* gas-phase dissociative ionization e⁻ + SiMe3(CH2tBu) → SiMe3 + CH2tBu⁺ (rearranged) + 2 e⁻: B2GP-PLYP-D3(BJ)//ωB97X-D3(BJ) (remark: not checked against measurements) thermochemical threshold energy at 0 K 10.15 eV